Calculated properties

Pt(110)/RuSb2(110), coincidence cell 2 | r2SCAN+rVV10 | shortest distance across 2.49 Å | interface dipole 0.940 eV
TbZn(100)/Cu2CdSnS4(001) | r2SCAN+rVV10 | shortest distance across 2.58 Å | interface dipole -1.38 eV
Ag(111)/RbNdSe2(10-14), coincidence cell 2 | r2SCAN+rVV10 | shortest distance across 2.73 Å | interface dipole 1.44 eV
CoSn2(100)/AlN(0001)B, coincidence cell 2 | r2SCAN+rVV10 | shortest distance across 2.22 Å | interface dipole 1.28 eV
BaF2(110)/Y3Al5O12(110) | r2SCAN+rVV10 | shortest distance across 1.78 Å
Ta2N(0001)/LaNi2(111) | r2SCAN+rVV10 | shortest distance across 1.91 Å | contact potential 1.51 eV
Ag(111)/Al4CO4(110) | r2SCAN+rVV10 | shortest distance across 2.25 Å | interface dipole -0.153 eV
Fm-3m Cu(100) on Fm-3m BaTe(100) | r2SCAN+rVV10 | shortest distance across 2.98 Å | interface dipole 1.77 eV
Im-3m W(100) on Ibam Ba2ZnAs2(010), fit 2 | r2SCAN+rVV10 | shortest distance across 2.61 Å | interface dipole 2.50 eV
ThNi2(10-11)/SiC(110) (F-43m) | r2SCAN+rVV10 | shortest distance across 2.03 Å | interface dipole -1.87 eV
Fm-3m Cu(110) on Immm Rb2PtS2(011), fit 2 | r2SCAN+rVV10 | shortest distance across 2.28 Å | interface dipole 3.11 eV
Cu(110)/SrO(100), coincidence cell 2 | r2SCAN+rVV10 | shortest distance across 2.09 Å | interface dipole 3.11 eV